DFT results

Task: estimate the DFT-LDA result for wurtzite GaN doped with 8.33% Y on the cation sites ((0001) film at +2% biaxial strain, one quasi-random Ga44Y4N48 cell) (remark: not checked against measurements).
Answer: longitudinal acoustic velocity along c (open circuit) 7.35 km s⁻¹

Task: estimate the HSE06 hybrid DFT result for wurtzite AlN with Mg on 12.5% of the cation sites and Mo on 4.17% of the cation sites (stress-free, one quasi-random Al40Mg6Mo2N48 cell).
Answer: longitudinal acoustic velocity along c (open circuit) 9.85 km s⁻¹

Q: What does r2SCAN+rVV10 give for magnesium- and zirconium-codoped wurtzite GaN, with 8.33% and 8.33% of cation sites occupied, respectively (stress-free, one quasi-random Ga40Mg4Zr4N48 cell) (remark: not checked against measurements)?
A: The longitudinal acoustic velocity along c (open circuit) is 7.63 km s⁻¹.

Q: What does r2SCAN meta-GGA give for magnesium- and tantalum-codoped wurtzite GaN, with 33.3% and 16.7% of cation sites occupied, respectively (stress-free, one quasi-random Ga24Mg16Ta8N48 cell) (remark: not checked against measurements)?
A: The longitudinal acoustic velocity along c (open circuit) is 6.21 km s⁻¹.

Task: estimate the DFT-LDA result for wurtzite ZnO doped with 4.17% Sr on the cation sites (stress-free, one quasi-random Zn46Sr2O48 cell) (remark: not checked against measurements).
Answer: longitudinal acoustic velocity along c (open circuit) 6.38 km s⁻¹

Task: estimate the r2SCAN+rVV10 result for wurtzite GaN with 25% Sc on the cation sublattice, the Sc atoms occupying only every other basal plane (stress-free, Ga36Sc12N48 cell) (remark: not checked against measurements).
Answer: longitudinal acoustic velocity along c (open circuit) 7.55 km s⁻¹

Task: estimate the r2SCAN meta-GGA result for zinc- and hafnium-codoped wurtzite Al0.67Sc0.33N, with 8.33% and 8.33% of cation sites occupied, respectively (stress-free, one quasi-random Al24Sc16Hf4Zn4N48 cell).
Answer: longitudinal acoustic velocity along c (open circuit) 7.34 km s⁻¹

Q: What does DFT-LDA give for magnesium- and tantalum-codoped wurtzite AlN, with 16.7% and 8.33% of cation sites occupied, respectively ((0001) film at -3% biaxial strain, one quasi-random Al36Mg8Ta4N48 cell) (remark: not checked against measurements)?
A: The longitudinal acoustic velocity along c (open circuit) is 9.40 km s⁻¹.

Task: estimate the HSE06 hybrid DFT result for wurtzite GaN doped with 25% La on the cation sites (stress-free, one quasi-random Ga36La12N48 cell) (remark: not checked against measurements).
Answer: longitudinal acoustic velocity along c (open circuit) 6.41 km s⁻¹

Task: estimate the DFT (PBEsol) result for lithium- and yttrium-codoped wurtzite ZnO, with 16.7% and 16.7% of cation sites occupied, respectively (stress-free, one quasi-random Zn32Li8Y8O48 cell) (remark: not checked against measurements).
Answer: longitudinal acoustic velocity along c (open circuit) 5.74 km s⁻¹

Q: What does DFT (PBEsol) give for wurtzite GaN doped with 33.3% In on the cation sites (stress-free, one quasi-random Ga32In16N48 cell) (remark: not checked against measurements)?
A: The longitudinal acoustic velocity along c (open circuit) is 7.02 km s⁻¹.

Q: What does DFT (PBEsol) give for magnesium- and molybdenum-codoped wurtzite AlN, with 6.25% and 2.08% of cation sites occupied, respectively (stress-free, one quasi-random Al44Mg3MoN48 cell)?
A: The longitudinal acoustic velocity along c (open circuit) is 10.15 km s⁻¹.

Q: What does r2SCAN meta-GGA give for wurtzite GaN doped with 4.17% B on the cation sites ((0001) film at +2% biaxial strain, one quasi-random Ga46B2N48 cell) (remark: not checked against measurements)?
A: The longitudinal acoustic velocity along c (open circuit) is 8.01 km s⁻¹.

Task: estimate the r2SCAN meta-GGA result for wurtzite GaN doped with 8.33% Lu on the cation sites ((0001) film at -1% biaxial strain, one quasi-random Ga44Lu4N48 cell) (remark: not checked against measurements).
Answer: longitudinal acoustic velocity along c (open circuit) 7.43 km s⁻¹

Q: What does DFT-LDA give for anion-substituted WZ Al0.75Sc0.25N ([As] = 8.33% of anions) (stress-free, one quasi-random Al36Sc12N44As4 cell)?
A: The longitudinal acoustic velocity along c (open circuit) is 8.70 km s⁻¹.

Q: What does DFT (PBEsol) give for wurtzite Al0.67Sc0.33N doped with 12.5% La on the cation sites (stress-free, one quasi-random Al26Sc16La6N48 cell)?
A: The longitudinal acoustic velocity along c (open circuit) is 7.47 km s⁻¹.

Task: estimate the DFT-LDA result for zinc- and hafnium-codoped wurtzite AlN, with 16.7% and 16.7% of cation sites occupied, respectively ((0001) film at -2% biaxial strain, one quasi-random Al32Zn8Hf8N48 cell) (remark: not checked against measurements).
Answer: longitudinal acoustic velocity along c (open circuit) 7.75 km s⁻¹

Q: What does DFT-LDA give for wurtzite GaN with compensating vacancies on 2.08% of the cation sites and compensating vacancies on 2.08% of the N sites (stress-free, Ga47N47 cell) (remark: not checked against measurements; the gap is narrow, which makes responses unsure)?
A: The longitudinal acoustic velocity along c (open circuit) is 7.81 km s⁻¹.

Task: estimate the DFT (PBEsol) result for zinc- and hafnium-codoped wurtzite GaN, with 16.7% and 16.7% of cation sites occupied, respectively ((0001) film at -2% biaxial strain, one quasi-random Ga32Zn8Hf8N48 cell) (remark: not checked against measurements).
Answer: longitudinal acoustic velocity along c (open circuit) 6.65 km s⁻¹

Q: What does DFT (PBEsol) give for calcium- and titanium-codoped wurtzite AlN, with 16.7% and 16.7% of cation sites occupied, respectively ((0001) film at -3% biaxial strain, one quasi-random Al32Ca8Ti8N48 cell) (remark: not checked against measurements)?
A: The longitudinal acoustic velocity along c (open circuit) is 9.25 km s⁻¹.

Q: What does r2SCAN meta-GGA give for wurtzite Zn0.67Mg0.33O with Se on 2.08% of the anion sites (stress-free, one quasi-random Zn32Mg16O47Se cell) (remark: not checked against measurements)?
A: The longitudinal acoustic velocity along c (open circuit) is 6.74 km s⁻¹.

Q: What does DFT (PBEsol) give for wurtzite Al0.75Sc0.25N with Zn on 4.17% of the cation sites and O on 4.17% of the anion sites (stress-free, one quasi-random Al34Sc12Zn2N46O2 cell)?
A: The longitudinal acoustic velocity along c (open circuit) is 8.86 km s⁻¹.

Task: estimate the DFT (PBEsol) result for wurtzite-structure GaN with an overall cation-site Sc fraction of 50% and the dopants filling adjacent cation layers along c in turn (stress-free, Ga24Sc24N48 cell) (remark: not checked against measurements).
Answer: longitudinal acoustic velocity along c (open circuit) 7.23 km s⁻¹

Task: estimate the DFT-LDA result for wurtzite ZnO with Be on 50% of the cation sites (stress-free, one quasi-random Zn24Be24O48 cell) (remark: not checked against measurements).
Answer: longitudinal acoustic velocity along c (open circuit) 7.89 km s⁻¹